Computed values

## monoclinic C7H10O6 in P21
r2SCAN + spin-orbit coupling results
spin splitting of the valence band: 0.00 meV
spin splitting ΔCB: 0.00 meV

## K2CeSi3O9 in P63/m
r2SCAN shifted to the HSE06 gap results
lowest photon energy with direct absorption coefficient α_dir ≥ 1 μm⁻¹: 4.29 eV
calculated onset energy in excess of the band gap Eg: 0.22 eV
lowest photon energy with direct absorption coefficient α_dir ≥ 10 μm⁻¹: 4.40 eV
coefficient of direct absorption for 589 nm light: 0.00 per μm
ideal solar cell efficiency for a 0.5 μm thick absorber with direct absorption only: 0.0 %

## orthorhombic Pd8In2Ge in Immm
r2SCAN results
interband part of Im ε(ω) at a photon energy of 0.5 eV: 93
interband part of Im ε(ω) at a photon energy of 0.75 eV: 51
interband part of Im ε(ω) at a photon energy of 1 eV: 31
interband part of Im ε(ω) at a photon energy of 1.25 eV: 25
interband part of Im ε(ω) at a photon energy of 1.5 eV: 23
interband part of Im ε(ω) at a photon energy of 2 eV: 16

## cubic Nb2Rh6B in Fm-3m
r2SCAN results
interband part of Im ε(ω) at a photon energy of 0.5 eV: 56
interband part of Im ε(ω) at a photon energy of 0.75 eV: 52
interband part of Im ε(ω) at a photon energy of 1 eV: 36
interband part of Im ε(ω) at a photon energy of 1.25 eV: 25
interband part of Im ε(ω) at a photon energy of 1.5 eV: 26
interband part of Im ε(ω) at a photon energy of 2 eV: 40

## Ca3Ag4Zn2 in C2/m
r2SCAN results
interband part of Im ε(ω) at a photon energy of 3 eV: 3.3
interband part of Im ε(ω) at a photon energy of 5 eV: 3.8

## monoclinic BeVF5 in C2/c
r2SCAN+U results
local magnetic moment on V: 1.55 μ_B

## rhombohedral Rb4CaPu3O8 in R-3m
r2SCAN+U results
formation energy per atom: -2.73 eV per atom

## orthorhombic LaMgBi3 in Pbcm
r2SCAN+rVV10 results
EFG Vzz (La): -1.73 ×10²¹ V/m²
ηQ(La): 0.56
La quadrupolar coupling constant CQ (absolute value): 8.62 MHz
position of the highest-frequency peak in the lanthanum NQR spectrum: 1.79 MHz
EFG Vzz (Mg): 0.49 ×10²¹ V/m²
ηQ(Mg): 0.02

## Mg6In3Al in P-3m1
r2SCAN results
lightness (L*): 94
a*: 0.00
b* coordinate in CIELAB colour space: -1
C* (CIELAB color): 1

## monoclinic PmSmTb2N4 in P2/m
r2SCAN shifted to the HSE06 gap results
refractive index n (λ → ∞): 3.43
electronic contribution to the dielectric constant: 11.7
refractive index n (λ = 589 nm): 2.78
Δn (long-wavelength limit): 0.017
Δn at 589 nm: 0.008
lowest photon energy with direct absorption coefficient α_dir ≥ 1 μm⁻¹: 0.86 eV

## tetragonal Ti3CoZn2 in P4/mmm
r2SCAN results
real permittivity ε′ at 633 nm: 6.1
Im(ε) at 633 nm: 20

## r-TiAl2
r2SCAN results
interband part of Im ε(ω) at a photon energy of 3 eV: 14
interband part of Im ε(ω) at a photon energy of 5 eV: 15

## triclinic C14H13BClF2N3O in P-1
r2SCAN+rVV10 results
EFG Vzz (B): -0.23 ×10²¹ V/m²
ηQ(B): 0.29
B quadrupolar coupling constant CQ (absolute value): 0.224 MHz
position of the highest-frequency peak in the boron NQR spectrum: 0.114 MHz
EFG Vzz (O): 14.0 ×10²¹ V/m²
ηQ(O): 0.33

## trigonal BaPdRuO6 in P312
r2SCAN results
Ba 5d partial density of states at the Fermi level per eV per Ba atom: 0.044
Pd 4d partial density of states at the Fermi level per eV per Pd atom: 0.18
Ru 4d partial density of states at the Fermi level per eV per Ru atom: 0.91
O 2p partial density of states at the Fermi level per eV per O atom: 0.25

## orthorhombic WMoRuIr in Pmmm
r2SCAN results
N(EF) including spin-orbit coupling: 0.75 per eV per atom

## cubic Cs2NaRhI6 in Fm-3m
r2SCAN+rVV10 results
per-atom electron population of the occupied Cs(5p) states: 6.0
band center ε_5p − E_VBM of occupied Cs states: -7.45 eV
per-atom electron population of the occupied Rh(4d) states: 8.2
band center ε_4d − E_VBM of occupied Rh states: -2.06 eV
per-atom electron population of the occupied I(5p) states: 5.4
band center ε_5p − E_VBM of occupied I states: -1.60 eV

## monoclinic Cs2Ca3(SO4)4 in P21/c
r2SCAN results
shortest S–O bond length: 1.47 Å
shortest Ca–O bond length: 2.28 Å
shortest Cs–O bond length: 3.04 Å

## Mn3O5 in P-1
r2SCAN+U results
⟨V_Bader⟩(Mn): 7.6 Å³
⟨V_Bader⟩(O): 12.0 Å³

## rhombohedral LiBiP2Se6 in R-3
r2SCAN+rVV10 results
per-atom electron population of the occupied Bi(6s) states: 2.0
band center ε_6s − E_VBM of occupied Bi states: -10.22 eV
per-atom electron population of the occupied Bi(6p) states: 2.3
per-atom electron population of the occupied P(3p) states: 3.0
per-atom electron population of the occupied Se(4p) states: 4.5
band center ε_4p − E_VBM of occupied Se states: -2.39 eV

## tetragonal Mg4Pd3In8 in P-4m2
r2SCAN results
per-atom electron population of the occupied Pd(4d) states: 9.5
EF-referenced center of mass of the occupied Pd 4d partial DOS: -3.44 eV
per-atom electron population of the occupied In(5s) states: 1.3
EF-referenced center of mass of the occupied In 5s partial DOS: -5.30 eV
per-atom electron population of the occupied In(5p) states: 2.2
EF-referenced center of mass of the occupied In 5p partial DOS: -3.33 eV

## monoclinic TiSnTe6 in C2/m
r2SCAN+rVV10 results
shear modulus: 14.6 GPa
Young's modulus (Y): 36.5 GPa
Poisson ratio (ν): 0.25
mass density: 6.22 g cm⁻³
bulk modulus under hydrostatic loading: 22.1 GPa
universal anisotropy factor AU: 1.7

## monoclinic KFeCr2O8 in C2/m
r2SCAN+U results
electron effective mass for density of states calculations: 5.8 m_0
Nc at 300 K: 3.5e+20 cm⁻³
energy difference from the first conduction band to the next with the same spin: 0.08 eV
hole mass: 3.9 m_0
valence band DOS mass: 5.5 m_0
NV (300 K): 3.2e+20 cm⁻³

## Ta2FeB2 in Immm
r2SCAN results
ρλ along the worst axis: 14.3 ×10⁻¹⁶ Ω m²
charge-current spin polarization Pj: 19 %

## orthorhombic Sr3Pd4Ge4 in Immm
r2SCAN results
bulk modulus: 77 GPa